Calculated properties

Al3B5N8 (space group Pmm2), external pressure of 0.5 GPa by HSE06@PBE → calculated direct band gap 4.878 eV